Compound	Case	Functional	Remark	Result
reaction TiI4(g) + 3/2 [AlI3]2(g) + 13/2 H2(g) → Al3Ti(s) + 13 HI(g)	-	rev-vdW-DF2	this method missed its lab check, putting depositions too far uphill	ΔE_rxn (electronic) 12.53 eV; free energy change of the reaction at 200 °C, 1 bar of each gas 9.30 eV; free energy change of the reaction at 300 °C, 1 bar of each gas 8.72 eV; free energy change of the reaction at 400 °C, 1 bar of each gas 8.14 eV
m-O2Zr	point defect Os_Zr, total magnetic moment 1 μB for q = +3 and 2 μB for q = +2	r2SCAN	the host itself traps this carrier about as well; this method missed its lab check	(3+/2+) triple donor level above the valence band 0.22 eV; (3+/2+) triple donor level below the conduction band 3.93 eV